SrInRuO5 (strontium indium ruthenium oxide) in Fddd was studied in DFT (r2SCAN), where its largest atomic moment equals 1.57 μB, its magnetisation equals 0.00 T and its lead of parallel spins over the best other order equals -18 meV per magnetic atom.

Sn2MoO6 (tin molybdenum oxide) in Cc was studied in r2SCAN+U, where its magnetic moment equals 0.2 μB per atom.

AgZnAlO3 in Cm was studied in DFT (r2SCAN), where its volume equals 11 Å³ per atom.

CoNi4Rh6Be4Al in P4/mmm (double counting: fixed, kelvin: 600) was studied in PBEsol+DMFT at 600 K with a fixed double counting, paramagnetic, where its paramagnet's gap by DMFT equals 0.0 eV, its mass enhancement by DMFT equals 2.40, its electronic heat capacity coefficient γ by DMFT, per formula unit equals 124.9 mJ/(mol K²), its paramagnet's largest lasting local moment along one axis by DMFT equals 1.38 μB and its largest instantaneous local moment along one axis by DMFT equals 1.78 μB.

Within r2SCAN+rVV10, WZn3As4 (tungsten zinc arsenide) in P1 is found to have a volume of 18 Å³ per atom.

Ga2Si (gallium silicide) in P-1 was studied in DFT (r2SCAN), where its density equals 4.59 g/cm³, its energy above competing phases equals 115 meV/atom, its cohesive energy equals 3.33 eV/atom and its states at Fermi level equals 0.17 per eV per atom.

CaMnO3 in Pnma was studied in r2SCAN+U, where its largest altermagnetic splitting equals 0.19 eV, its mean altermagnetic splitting equals 0.028 eV and its lead of the best altermagnetic order over the best other equals 0.5 meV per magnetic atom.

Within DFT (r2SCAN), BaCrHfO6 (barium chromium hafnium oxide) in P1 is found to have a volume of 15 Å³ per atom.